Calculated properties

When the protonolysis reaction TiCl4(g) + H2O2(g) → Ti(OOH)Cl3(g) + HCl(g) is calculated with PW6B95-D3(BJ)//ωB97X-D3(BJ) (remark: the same calculation in ωB97M-V missed its lab check on activation energies), the activation enthalpy at 298 K (from separated reactants, singlet path) is 25.6 kJ/mol.

We ran r2SCAN+rVV10 on (cyclopentadienyl)trimethoxohafnium adsorbed on a full inhibitor layer of acetylacetone (enol) (bound by Hacac → C5H7O2* + ½ H2; 2.5 per nm²), less one molecule per cell, on clean Ru(0001) surface (in-plane cell area 1.57 nm²) (remark: not checked against measurements) and found that its molecular adsorption energy (negative if bound) is -1.21 eV.

When V_O defect in the interface region of a-HfO2 on a-InGaZn4O7 (5.1 Å from interface 2 in a-InGaZn4O7, coordinated by 2 Ga and 2 Zn) is calculated with HISS (remark: one site in one model; shallow levels aren't counted; the defect moves or rebonds away from this site; a lower structure may be missing), the stable charge across the gap of amorphous InGaZn4O7 is 2 e.

When gaseous ZrCl2(OiPr)⁻ (singlet, anion of: dichloro(isopropoxo)zirconium) is calculated with B2GP-PLYP-D3(BJ)//ωB97X-D3(BJ), the electronic energy of the triplet relative to the singlet is 0.32 eV.

We ran DFT (PBEsol) on the band of the Si-O stretch of OH bonded to Si (mixed with the motion of the slab's own bonds; the lower in wavenumber of 2 such; one mode per cell) at the reacting site before the step O-H* + O-Hf(C5H5)(NMe2)2* → (O)2Hf(C5H5)(NMe2)* + HNMe2 (earlier: HfCp(NMe2)3 binds at O-H and loses NMe2 as HNMe2) on a-SiO2 terminated by OH at an areal density of 4.1 nm⁻² (1.5 nm² per periodic cell) (remark: such values missed their lab check in r2SCAN+rVV10; one small patch, and a learned potential made the glass) and found that its harmonic wavenumber is 907 cm-1.

We ran HSE06 on r2SCAN geometries on an O atom (bonded to 3 In and 1 Ga; 2.72 Å from the defect) at an O vacancy holding one H (charge -1; as H on metal; the missing O was bonded to 2 In and 2 Zn; nearest metals Zn at 1.8 Å, In at 2.1 Å, Zn at 2.1 Å, In at 2.4 Å and Ga at 3.3 Å) in amorphous InGaZnO4 generated with a cooling rate of 270 K/ps (remark: such values missed their lab check; a learned potential made the glass; it may ionize in a larger cell; metals trap two of the electrons, and in HSE06 such forms are almost never as stable as charge +1) and found that its quadrupole coupling C_Q of ¹⁷O is 2.59 MHz.

We ran RPBE-D3//r2SCAN+rVV10 on CF2 on hydroxylated bixbyite In2O3(111) with 3.4 bridging OH per nm² (associative (non-dissociative) adsorption at 0.56 nm⁻²) (remark: not checked against measurements; electrons probably enter the slab's conduction band, so it's sensitive to the cell and method; a lower structure may have been missed; a bond of the surface opens) and found that its adsorption energy (negative if bound) is -2.18 eV.

When TiSi2 (space group Fddd) (C54 structure, axes b < a < c, in tension along [110], other stresses relaxed) is calculated with r2SCAN meta-GGA, the transverse strain (along [001], at 1% tensile strain) is -0.1 %, the transverse strain (along [001], at 2.5% tensile strain) is -0.1 %, the transverse strain (along [001], at 5% tensile strain) is -0.3 %, the transverse strain (along [001], at 7.5% tensile strain) is -0.5 %, the transverse strain (along [001], at 10% tensile strain) is -0.8 % and the transverse strain (along [001], at 12.5% tensile strain) is -1.1 %.

We ran harmonic transition-state theory on r2SCAN+rVV10//rev-vdW-DF2 on the decomposition of adsorbed CHCHCH to adsorbed CHCCH and adsorbed H on the silicon-terminated (10-11) face of hexagonal MoSi2 (remark: the same calculation in rev-vdW-DF2 missed its lab check on barriers) and found that its log10 of the forward rate constant in s⁻¹ (200 °C) is 1.9, its log10 of the forward rate constant in s⁻¹ (300 °C) is 3.9, its log10 of the forward rate constant in s⁻¹ (400 °C) is 5.3 and its log10 of the backward rate constant in s⁻¹ (300 °C, per site at unit coverages) is 3.8.

When the reaction O-H* + Ru(C6H6)(chd) → O-Ru(chd)(C6H6·H)* (Ru(C6H6)(chd) = (benzene)(1,3-cyclohexadiene)ruthenium) on model native oxide of W: a-WO3, 4.1 OH nm⁻² (1.46 nm² slab cell, gas phase at 10 Pa) is calculated with transition-state theory on r2SCAN+rVV10 (remark: this method missed its lab check on sticking probabilities; a lower path may exist; one patch of a glass that a learned potential made; the product can fall back, so it assumes a further step that takes 1 s; with estimated vibrations), the log10 of the net rate per site in s⁻¹, ignoring competing reactions (150 °C) is -6.4, the log10 of the net rate per site in s⁻¹, ignoring competing reactions (250 °C) is -8.2, the log10 of the net rate per site in s⁻¹, ignoring competing reactions (350 °C) is -9.3 and the log10 of the net rate per site in s⁻¹, ignoring competing reactions (450 °C) is -10.2.

When the surface reaction IrF6(ads) + Al(ads) → IrF5(ads) + AlF(ads) on Ir(111) is calculated with harmonic transition-state theory on r2SCAN+rVV10//rev-vdW-DF2 (remark: the same calculation in rev-vdW-DF2 missed its lab check on barriers; the barrier may be too low, as DFT didn't follow the whole path), the log10 of the forward rate constant in s⁻¹ (200 °C, per site at unit coverages) is 11.3, the log10 of the forward rate constant in s⁻¹ (300 °C, per site at unit coverages) is 11.5, the log10 of the forward rate constant in s⁻¹ (400 °C, per site at unit coverages) is 11.7 and the log10 of the backward rate constant in s⁻¹ (300 °C, per site at unit coverages) is -17.6.

We ran r2SCAN+rVV10 on the reaction O-[C3H9Si]* + Mo(NMe2)4 → O-Mo(NMe2)3* + [C3H9Si]NMe2 (Mo(NMe2)4 = tetrakis(dimethylamido)molybdenum) at a full inhibitor layer of (dimethylamino)trimethylsilane (bound by SiMe3(NMe2) + H* → SiC3H9* + C2H7N; 2.7 per nm²), less one molecule per cell, on a-Al2O3 with an OH site density of 7.2 sites/nm² (in-plane cell area 1.11 nm²) (remark: not checked against measurements; an unconfirmed saddle; one patch of a glass that a learned potential made; the slab has a lower form) and found that its transition-state energy (relative to the separated reactants) is 1.12 eV and its activation barrier (from the adsorbed state) is 2.00 eV.